GaAl2As3 (space group P3m1, #156) was studied in PBE+D3, where its calculated minimum direct band gap equals 1.028 eV.
Within PBEsol, KLaMg2O4 (space group P4/mmm, #123) (+3% isotropic strain within the (001) plane) (remark: doubtful) is found to have a harmonic mean of the directional hole effective masses of 1.558 mₑ and a strain energy Es of 23.52 meV/atom.
Within PBEsol+D3(BJ), disilver sulfide (space group Fm-3m, #225) (remark: without LO-TO splitting) is found to have a highest phonon wavenumber at q = 0 (without LO–TO splitting) of 115 cm-1.
Within SevenNet-0 (machine-learned potential), Zr6Al2CO (space group C2/m, #12) (+2.4% isotropic strain within the (001) plane) is found to have a strain energy Es of 11.28 meV/atom and an average in-plane normal stress (+ tensile, − compressive) of 4.035 GPa.